DFT results

r2SCAN+rVV10 gives an F atom (bonded to W; F-W 1.95 Å; one of 2 alike) of intact adsorbed WF6 on bare GaN (10-10) substrate (coverage 1.01 × 10¹⁴ cm⁻²) (remark: partly dissociated, with a bond stretched by over 18%) a height along the surface normal, measured from the adsorbate-free slab's topmost heavy atom of 1.8 Å.